Formula; Space group; Functional; Result
Ca3(BH4)3(BO3); Cmc21; DFT-r2SCAN; "electron effective mass for density of states calculations 0.98 m_0; electron effective density of states (Nc) at 300 K 2.4e+19 per cm³; ΔE to next CB 0.42 eV; effective mass of a hole (m*h) 2.9 m_0; effective hole mass for density of states calculations 3.1 m_0; Nv at 300 K 1.4e+20 per cm³"
Rh5Ir4Cu; P4/mmm; DFT-r2SCAN; V/N 13.7 Å³/atom
La2MgIr4Ge3; P-4m2; DFT-r2SCAN; "unscreened Drude ħω_p 3.70 eV; minimum unscreened ħω_p over polarizations 3.31 eV; energy of the lowest plasmon mode 15.78 eV; solar absorptance of an opaque sample 48 %; visible light transmittance of a 10 nm film 24 %; width of the hyperbolic region 0.00 eV"
YAg6Sn6; Immm; DFT-r2SCAN; formation energy per atom -0.05 eV/atom
KCr3Se3; P63/m; DFT-r2SCAN; "NN Cr–Se separation 2.55 Å; NN K–Se separation 3.52 Å"
Sr3EuIrO6; R-3c; DFT-r2SCAN; "energy above the hull (EAH) 0.0 meV atom⁻¹; atomization energy per atom 5.48 eV/atom; density 7.30 g cm⁻³; formation energy with SOC -2.611 eV/atom"
NiPuF6; R-3; DFT-HSE06; calculated minimum direct energy gap 3.59 eV
CaRh3GaSn; P-6m2; DFT-r2SCAN; "Rh 4d orbital occupancy per atom 8.5; band center ε_4d − EF of occupied Rh states -2.12 eV; Ga 4s orbital occupancy per atom 1.2; band center ε_4s − EF of occupied Ga states -6.81 eV; Ga 4p orbital occupancy per atom 2.2; band center ε_4p − EF of occupied Ga states -3.15 eV"
Ta5Mn6Al; Immm; DFT-r2SCAN; V/N 13.9 Å³/atom
TiRhPdCu; Pmmm; DFT-r2SCAN; "Cu quadrupolar coupling constant CQ (absolute value) 15.2 MHz; max. NQR freq. (Cu) 7.77 MHz"
In(TeO3)Br; P21/c; r²SCAN+rVV10; "In-site Vzz -8.50 ×10²¹ V/m²; EFG asymmetry (In) 0.99; In quadrupolar coupling constant CQ (absolute value) 159 MHz; max. NQR freq. (In) 24.2 MHz; Te-site Vzz -47.9 ×10²¹ V/m²; EFG asymmetry (Te) 0.03"
TiTaVIr; Pmmm; DFT-r2SCAN; formation energy per atom -0.53 eV/atom
Cu3Zn2; R-3m; DFT-r2SCAN; "unscreened Drude ħω_p 8.83 eV; minimum unscreened ħω_p over polarizations 8.72 eV; energy of the lowest plasmon mode 11.50 eV; plasmonic figure of merit −ε′/ε″ at 633 nm 2.1; solar absorptance of an opaque sample 20 %; visible light transmittance of a 10 nm film 36 %"
C16H48Si8; P-1; r²SCAN+rVV10; formation energy per atom -0.19 eV/atom
YB; Pnma; DFT-r2SCAN; "C44 32.1 GPa; C55 59.9 GPa; C66 43.7 GPa"
C7H8BrNO2; P21/c; r²SCAN + SOC; "spin splitting of the valence band 0.00 meV; k-linear spin-splitting coefficient of the valence band 0.00 eV Å; spin splitting of the conduction band 0.00 meV; conduction-band spin-splitting coefficient α 0.00 eV Å"
CoPtTeO6; P42nm; r²SCAN+U; "average Bader volume per Co atom 8.5 Å^3; average Bader volume per Pt atom 12.5 Å^3; average Bader volume per Te atom 9.1 Å^3; average Bader volume per O atom 11.4 Å^3"
Cu2InSn2; C2/c; DFT-r2SCAN; V/N 20.9 Å³/atom
Ba2MgMo4(P2O7)4; P1; DFT-HSE06; calculated minimum direct energy gap 2.77 eV
CsNaAu2; Pnma; DFT-r2SCAN; "average Bader volume per Cs atom 37.9 Å^3; average Bader volume per Na atom 10.7 Å^3; average Bader volume per Au atom 40.1 Å^3"
Mg4HfPd15; P4/mmm; DFT-r2SCAN; "L* value 79; a* coordinate in CIELAB color space 0.00; CIELAB b* -5; CIELAB chroma 5"
Hf2Pt9Ge; P4/mmm; DFT-r2SCAN; "Ge 4p orbital occupancy per atom 2.6; band center ε_4p − EF of occupied Ge states -5.40 eV"
BaFeOsP2; I-4m2; DFT-r2SCAN; formation energy per atom -0.79 eV/atom
BaTiOF4; Pbcm; DFT-r2SCAN; electron effective mass me* along the c direction 1.9 m_0
Ba7Au2N2; C2/m; DFT-r2SCAN; V/N 43.9 Å³/atom
C5H3ClCuNS; P21/c; r²SCAN+rVV10; formation energy per atom -0.02 eV/atom
Hf3Ni2IrGa3; P-62m; DFT-r2SCAN; formation energy per atom -0.71 eV/atom
MnV2Br6; C2/m; r²SCAN+U+rVV10; "m*e (∥ layers) 1.4 m_0; electron effective mass for density of states calculations 3.6 m_0; electron effective density of states (Nc) at 300 K 1.7e+20 per cm³; ΔE to next CB (same spin) 0.10 eV; effective mass of a hole (m*h) 7.0 m_0; in-plane effective mass of holes 5.8 m_0"
SrRhBN; P4/nmm; DFT-r2SCAN; "average Bader volume per Sr atom 16.6 Å^3; average Bader volume per Rh atom 17.2 Å^3; average Bader volume per B atom 5.5 Å^3; average Bader volume per N atom 17.6 Å^3"
P2S3; Pmn21; r²SCAN+rVV10; "C11 96.6 GPa; C12 3.8 GPa; C13 23.1 GPa; C22 23.6 GPa; C23 3.3 GPa; C33 24.7 GPa"
Sr2ZnSnS5; Cmc21; DFT-r2SCAN; "calculated minimum direct energy gap 0.96 eV; calculated band gap including spin-orbit coupling 0.96 eV"
BaMg6Ga4; P-6m2; DFT-r2SCAN; "average Ba Bader charge 1.11 e; average Mg Bader charge 1.41 e; average Ga Bader charge -2.39 e"